Simulation summary

r²SCAN run on Co3Ni3Cu in #51 (remark: the magnetic order is undecided) finished: magnetic moment = 1.1 μB per atom